{"formula": "Pnma CoB(210)/Cmc2_1 Bi2GeO5(100)", "xc": "r2SCAN+rVV10", "remark": "this method failed a lab check: work of separation", "work of separation [J/m²]": 1.67}